DFT results

Si0.5Ge0.5(100) surface whose Si–Ge dimers bear OH at Si and H at Ge, zigzagging across the row, recoil ejection of Si(OH) from the surface, kick along the outward normal to the group Si(OH) as a whole, which has 2 Si-Ge and 1 Si-Si bonds to the surface and whose Si lies 2.13 Å below the highest atom, 1.22 nm² cell at 0 K | DFT (r2SCAN) | mean length of its Si-Ge bonds to the surface (before the kick): 2.44 Å | length of its Si-Si bond to the surface (before the kick): 2.37 Å | Si-O bond length within the group (before the kick): 1.66 Å | O-H bond length within the group (before the kick): 0.96 Å | total Bader charge of the group (before the kick): 0.24 e